First-principles data

rhombohedral PrRbS2 [R-3m] was studied in PBEsol, where its lattice constant a equals 4.149 Å, its lattice constant c equals 22.67 Å, its density equals 4.283 g/cm³, its mean distance to the nearest neighbour equals 2.941 Å, its shortest distance from Pr to its first shell of neighbours equals 2.815 Å and its longest distance from Pr to its first shell of neighbours equals 2.815 Å. When PrRbS2 (R-3m) is measured, a = 4.222, c = 22.87 Å (α-NaFeO2 type, X-ray diffraction).
Within PBEsol+SOC, hexagonal BaCo2Ge [P6_3/mmc] is found to have a net magnetic moment of 0.55 μB per atom.